Calculated properties

Q: What does GGA-PBEsol give for the band of the Ge-Si stretch of SiH2 bonded to Cl and Ge (mixed with the motion of the slab's own bonds; one mode per cell) at the reacting site after the step SiH3Cl(g) → SiH2Cl* + H* (at the two atoms of one dimer (bare Si and bare Ge)) on adsorbate-free Si(001)-(2x1) (2.4 nm² supercell) (remark: the product may have lower forms)?
A: The average length of the stretching bonds is 2.374 Å.

Q: What does HSE give for C on O's site with added H near the interface of amorphous HfO2 on amorphous In3GaZn2O8 (6.4 Å into the amorphous In3GaZn2O8 from interface 2) (remark: one site in one model; one charge is only metastable; the passivant doesn't stay bonded at the defect; includes a wider rearrangement of the stack; this method missed its lab check)?
A: The (+7/+6) charge transition level above the a-In$_3$GaZn$_2$O$_8$ VBM is 3.92 eV and the (+5/+4) charge transition level above the a-In$_3$GaZn$_2$O$_8$ VBM is 4.35 eV.

Task: estimate the HSE06 band edges on the r2SCAN+rVV10 line-up result for a shorted capacitor of wurtzite Al0.67Sc0.33N (0001) between Mo(110) electrodes (8 cation planes thick, ordered alloy with zigzag chains of the rarer cation, bcc Mo strained to fit the film, abrupt single-domain model, with Pt in place of the metal of the electrode's first plane at its top interface, polarized away from the top interface) (remark: this method missed its lab check; an electrode reconstructed).
Answer: conduction-band offset from the electrode Fermi level (P away from the interface) 2.23 eV, electron barrier height for polarization directed toward the interface 1.68 eV, depth of the valence-band maximum below the electrode Fermi level (P away from the interface) 1.84 eV and φ$_{Bp}$ at the interface where P points from the film into the electrode 2.39 eV

Task: estimate the r²SCAN result for Al on Zr's site next to Sr on Zr's site in monoclinic ZrO2 (P21/c) (charge -3).
Answer: net Bader charge of one oxygen atom located 3.1 Å from the centre of the defect -1.42 e, net Bader charge of one oxygen atom located 3.2 Å from the centre of the defect -1.35 e, mean Bader charge per atom for 2 O atoms lying 3.3 Å from the defect center -1.29 e, net Bader charge of one oxygen atom located 3.4 Å from the centre of the defect -1.43 e, net Bader charge of one oxygen atom located 3.5 Å from the centre of the defect -1.30 e and net Bader charge of one oxygen atom located 3.8 Å from the centre of the defect -1.42 e

Task: estimate the r²SCAN result for an In atom (bonded to 6 O at 2.03 to 2.64 Å) in amorphous In-Zn-O with In:Zn = 1:1 (non-defective cell, melt-quench realization 6) (remark: such values missed their lab check, which had only other elements; a learned potential made the glass).
Answer: ¹¹⁵In NMR quadrupolar coupling parameter C_Q -384 MHz and quadrupolar asymmetry 0.74

Task: estimate the rev-vdW-DF2 result for atomic H on Al–Ni-terminated NiAl(110) in the presence of 14.9 preadsorbed H per nm² (0.94 nm² surface supercell) (remark: the layer rearranges into a higher form than its reference, and a lower one may exist).
Answer: q$_{ads}$ (Bader) -0.41 e, ΔΦ$_{ads}$ 0.00 eV and highest-frequency harmonic mode of the adsorbate 1138 1/cm

Task: estimate the PBEsol ΔSCF on r2SCAN+rVV10 geometries result for an O atom (bonded to C, and to 2 Mo of the surface; one of 2 alike) of intact adsorbed dicobalt hexacarbonyl tert-butylacetylene on clean Mo(110) (coverage = 0.65/nm2) (remark: its lab check passed, but had no case like this; partly dissociated, with a bond stretched by over 18%).
Answer: O 1s binding energy (referenced to the Fermi level, calibrated to one measured line) 531.48 eV

Q: What does HSE give for the point defect Co$_{B}$ in boron nitride (BN) (F$\bar{4}$3m) (charge -1, spin 3/2, about Td symmetry, nucleus: N with 4 B at 1.54 to 1.57 Å, 3.98 Å from the atom with the most spin, mean of 12 alike)?
A: The ¹⁴N isotropic hyperfine coupling constant is 1.06 MHz, the ¹⁴N anisotropic hyperfine constant b (A∥ = a + 2b) is 0.19 MHz, the e²Qq/h (¹⁴N) is -0.48 MHz, the η$_{EFG}$ is 0.03, the spin density integrated over the atom's Voronoi cell is 0.006 electrons and the s contribution to the site's PAW-sphere spin magnetisation is 0.001 electrons.

Q: What does HSE06 on r2SCAN+rVV10 geometries give for La,H-codoped polar orthorhombic ZrO$_2$ (Pca2₁) with La on 3.12% of cation sites and H on 1.56% of anion sites (σ = 0, Zr$_{31}$LaO$_{63}$H SQS (one configuration), homogeneous P reversal through P4_2/nmc) (remark: not checked against measurements)?
A: The energy barrier for polarization reversal is 42.4 meV per formula unit.

Q: What does r2SCAN-D4//ωB97X-D3(BJ) (ωB97X-V for some structures) give for the gas-phase ligand-exchange reaction ReCl$_5$ + BH$_3$ → ReHCl$_4$ + BH$_2$Cl (remark: not checked against measurements; strong spin-orbit coupling is left out)?
A: The ΔH$_{TS}$ (T = 298 K, triplet, step 2/2, rel. to separated reactants) is -36.4 kJ/mol.

Q: What does r²SCAN give for magnesium diffusion via vacancies in rhenium (Re) (P6$_3$/mmc) (substituting for Re, as a complex with a vacant Re site) (remark: not checked against measurements)?
A: The E$_m$ in the (001) plane is 1.71 eV, the upper bound on the migration barrier for three-dimensional diffusion is 1.85 eV, the E$_{saddle}$,max (solute hops) − E$_{min}$ (solute–vacancy pair) is 0.82 eV and the vacancy–solute binding energy, positive for attraction is 0.22 eV.

Q: What does ωB97M-V//r2SCAN+rVV10 give for the ligand transfer F* + SiCl3(CH3) → Cl* + SiFCl2(CH3), which hands Cl to a top Li atom (originally bonded to 5 F) on (100) LiF surface (surface unit cell of 1.18 nm²) (remark: r2SCAN+rVV10 missed its lab check on barriers; a lower path may exist)?
A: The activation energy E$_a$, referenced to the adsorbed state is 0.90 eV, the E$_{TS}$ − E$_{separated}$ reactants is 0.51 eV and the activation energy of the reverse reaction, measured from an intermediate is 0.08 eV.

Task: estimate the HISS result for H_i in a-In-Ge-O (In:Ge = 5:1) (remark: a learned potential made the glass; not checked against measurements; in r2SCAN it would probably ionise first at some sites).
Answer: site-to-site standard deviation of the lowest H hopping barrier, metal-to-metal hops, q = -1 0.36 eV

Q: What does optB88-vdW//rev-vdW-DF2 give for atomic C adsorbed on Si-terminated Mo3Si(110) precovered with 3.0 CO per nm² (1.35 nm² cell) (remark: the same calculation in rev-vdW-DF2 missed its lab check on clean surfaces)?
A: The formation energy (reference species: CH$_4$(g), H$_2$(g)) is 2.41 eV and the ΔE$_{ads}$ relative to the clean surface (positive = weaker adsorption) is -0.03 eV.

Q: What does DFT-LDA give for HfO$_2$ (polar orthorhombic Pca2₁) doped with Gd on 6.25% of the cation sublattice and charge-balanced by vacancies on 1.56% of O sites (film orientation (111), biaxial strain -3%, one Hf$_{30}$Gd$_2$O$_{63}$ SQS, switching path: uniform, via tetragonal) (remark: the same calculation in r2SCAN+rVV10 missed its lab check; real films switch at far lower fields)?
A: The forward-switching intrinsic E$_c$, from the steepest gradient of the energy–polarization path is 7.6 MV/cm and the intrinsic E$_c$ from the steepest slope of the path (backward) is 6.8 MV/cm.

Task: estimate the RPBE on r2SCAN geometries result for the point defect Fe$_{Os}$ in OsAl (Pm$\bar{3}$m) (chemical potentials bounded by the elemental phases or spontaneous vacancy formation, competing compounds not considered) (remark: not checked against measurements).
Answer: solution energy of Fe under Os-rich conditions, relative to bulk Fe 0.27 eV and solution energy of Fe under Al-rich conditions, relative to bulk Fe -0.45 eV